Computed values

amorphous SiO2/largely crystalline HfO2 with an oxide layer of In, at 3.6×10¹⁴ cations/cm² by r²SCAN with HSE06's opening (remark: a learned potential made the glass; this method failed its lab check) -> calculated slab gap 4.300 eV
Sb(0001)/La₂SiO₅(100) (X1 oxyorthosilicate type) stack by r²SCAN+rVV10 with HSE06 band edges -> electron barrier 3.61 eV
Pb(111) deposited on YOF(0001) by r²SCAN+rVV10 (remark: this method failed a lab check: work of separation) -> work of separation 0.32 J/m²
InAlAs (In fraction 0.0625)/InP interface grown on InP(110) by HSE06+SOC -> electron barrier from the first layer into the second -0.520 eV, hole barrier from the first layer into the second 0.107 eV, calculated first layer's gap 1.797 eV, calculated second layer's gap 1.384 eV